First-principles data

| crystal | space group | case | method | resistivity times mean free path, ρλ (along c) [10⁻¹⁶ Ω m²] |
|---|---|---|---|---|
| ordered ZrCuGa0.5Al0.5 | P-6m2, no. 187 | - | r2SCAN meta-GGA | 10.35 |
| Ca2Sn2SiP | P4mm, no. 99 | on the lattice of Ca2Sn2AsP | r2SCAN meta-GGA | 56.40 |
| La3InO | P4/mmm | - | r2SCAN meta-GGA | 22.19 |
| CaCu2Al3 | P6/mmm, no. 191 | - | r2SCAN meta-GGA | 15.00 |
| SrPt2ZnCd | I-4m2 | on the lattice of SrPt2ZnIn | r2SCAN meta-GGA | 12.16 |
| Pt3Au2 | P-3m1, no. 164 | - | r2SCAN meta-GGA | 8.551 |
| Hf3NbPd2 | P4mm, no. 99 | - | r2SCAN meta-GGA | 21.89 |
| Li3Te2 | P4mm, no. 99 | - | DFT (PBEsol) | 686.3 |